DFT-HSE06 predicts that a thin film exposing the (110) face of Au1 Mg1 Pd1 Zn1 (approximately 13 Å thick, with Ag on the outermost Au sites) has a work function Φ of 4.24 eV.

optB88-vdW gives the (100) surface of LaIr2Ge2 (P4/nmm) (8.5 Å film) (remark: doubtful: it includes the strain energy of another functional's geometry) a γ_surf of 1.35 J/m2.

PBEsol+DMFT predicts that Co1 O6 Pb1 Ru1 (P312, No. 149) has a highest long-lived on-site d-electron moment in the paramagnetic (PM) phase of 1.159 μB and a max. instantaneous d moment of 1.981 μB.

PET-OMat-S (machine-learned potential) predicts that neutral V_Nb (next to 1 Cu and 13 Nb) in Cu1 Nb3 (P4/nmm, No. 129) (supercell of 32 atoms, under copper-rich conditions) has a defect formation enthalpy ΔHf of 2.76 eV.

DFT-PBEsol predicts that Ir3 Mo2 Si4 (Imm2, No. 44) has a formation energy from the elements of -0.42 eV atom⁻¹.

DFT-r2SCAN gives the (001) surface of Pt2Pd8Sn (C2/m) (11.9 Å film) a DOS within ~0.2 eV of EF of 1.314 states/eV per atom.

optB88-vdW gives the (11-20) surface of delafossite ScAgO2 (R-3m) (6.4 Å film) a γ_surf of 1.23 J/m2.

DFT-HSE06 gives a neutral Pd-on-Mg antisite in Mg2TiPd9 (P4/mmm) (48-atom cell, from the pure elements) (remark: doubtful: it includes the strain energy of another functional's geometry) a defect formation enthalpy ΔHf of 1.87 eV.